Calculated properties

[SevenNet-0+D3(BJ) (machine-learned potential)] RbZnSb (P63/mmc): c44 = 7.10 GPa, Poisson's ratio νH in the Hill approximation = 0.322, isotropic aggregate VP = 2.744 km/s, transverse acoustic velocity vT in polycrystalline form = 1.406 km/s, Debye temperature (elastic) = 147.1 K
[HSE06 hybrid DFT] SrLaAgAl (F-43m, cubic): c44 = 29.52 GPa, Poisson's ratio νH in the Hill approximation = 0.285, isotropic aggregate VP = 3.646 km/s, transverse acoustic velocity vT in polycrystalline form = 1.999 km/s, Debye temperature (elastic) = 215.0 K
[SevenNet-0 (machine-learned potential)] TaRu5Si4 (P4/mmm, tetragonal): c44 = 54.58 GPa, Poisson's ratio νH in the Hill approximation = 0.402, isotropic aggregate VP = 5.916 km/s, transverse acoustic velocity vT in polycrystalline form = 2.395 km/s, Debye temperature (elastic) = 340.1 K
[GGA-PBEsol] NaBa2AgBr6 (R3, rhombohedral): c44 = 5.92 GPa, highest Γ-point phonon frequency of the simulation cell = 162.3 cm^-1, Poisson's ratio νH in the Hill approximation = 0.387, isotropic aggregate VP = 2.364 km/s, transverse acoustic velocity vT in polycrystalline form = 1.017 km/s, Debye temperature (elastic) = 106.1 K
[r2SCAN meta-GGA] MgTiRhIn (F-43m): c44 = 70.47 GPa, Poisson's ratio νH in the Hill approximation = 0.359, isotropic aggregate VP = 5.041 km/s, transverse acoustic velocity vT in polycrystalline form = 2.366 km/s, Debye temperature (elastic) = 310.7 K
[GGA-PBEsol] Mg2CuInS4 (I-42m, tetragonal): c44 = 30.19 GPa, Poisson's ratio νH in the Hill approximation = 0.355, isotropic aggregate VP = 5.259 km/s, transverse acoustic velocity vT in polycrystalline form = 2.493 km/s, Debye temperature (elastic) = 299.7 K
[DFT-LDA] Au3VTe4 (P-43m, cubic): c44 = 14.80 GPa, Poisson's ratio νH in the Hill approximation = 0.290, isotropic aggregate VP = 2.476 km/s, transverse acoustic velocity vT in polycrystalline form = 1.347 km/s, Debye temperature (elastic) = 147.1 K
[PET-OMAD-S (machine-learned potential)] NbTi2Mo5 (I4/mmm, tetragonal): c44 = 33.17 GPa, Poisson's ratio νH in the Hill approximation = 0.390, isotropic aggregate VP = 5.379 km/s, transverse acoustic velocity vT in polycrystalline form = 2.286 km/s, Debye temperature (elastic) = 308.6 K
[PET-OMAD-S (machine-learned potential)] CdIn4P4S (R3m, rhombohedral): c44 = 24.33 GPa, Poisson's ratio νH in the Hill approximation = 0.300, isotropic aggregate VP = 4.573 km/s, transverse acoustic velocity vT in polycrystalline form = 2.446 km/s, Debye temperature (elastic) = 276.9 K
[SevenNet-0 (machine-learned potential)] LaAuCo2 (R3m): c44 = 14.43 GPa, Poisson's ratio νH in the Hill approximation = 0.411, isotropic aggregate VP = 3.429 km/s, transverse acoustic velocity vT in polycrystalline form = 1.330 km/s, Debye temperature (elastic) = 166.9 K
[SevenNet-0 (machine-learned potential)] SrAu2In (R-3m): c44 = 15.10 GPa, Poisson's ratio νH in the Hill approximation = 0.366, isotropic aggregate VP = 2.701 km/s, transverse acoustic velocity vT in polycrystalline form = 1.242 km/s, Debye temperature (elastic) = 140.2 K
[Stillinger-Weber (force field)] CdHgSeTe (P3m1, trigonal): c44 = 17.81 GPa, Poisson's ratio νH in the Hill approximation = 0.315, isotropic aggregate VP = 3.234 km/s, transverse acoustic velocity vT in polycrystalline form = 1.680 km/s, Debye temperature (elastic) = 178.5 K
[GGA-PBEsol] Ta2WMo2C5 (P3m1, trigonal): c44 = 195.6 GPa, Poisson's ratio νH in the Hill approximation = 0.249, isotropic aggregate VP = 7.136 km/s, transverse acoustic velocity vT in polycrystalline form = 4.127 km/s, Debye temperature (elastic) = 620.5 K
[PET-OMat-S (machine-learned potential)] SrNiAu2 (R3m, rhombohedral): c44 = 14.30 GPa, Poisson's ratio νH in the Hill approximation = 0.340, isotropic aggregate VP = 2.919 km/s, transverse acoustic velocity vT in polycrystalline form = 1.439 km/s, Debye temperature (elastic) = 169.4 K
[PET-OMAD-S (machine-learned potential)] Cs3RbS2 (P-4m2): c44 = 0.97 GPa, Poisson's ratio νH in the Hill approximation = 0.419, isotropic aggregate VP = 2.331 km/s, transverse acoustic velocity vT in polycrystalline form = 0.868 km/s, Debye temperature (elastic) = 84.69 K
[GGA-PBEsol] LiBaGaSb2 (I-4m2): c44 = 15.50 GPa, Poisson's ratio νH in the Hill approximation = 0.305, isotropic aggregate VP = 3.364 km/s, transverse acoustic velocity vT in polycrystalline form = 1.781 km/s, Debye temperature (elastic) = 197.4 K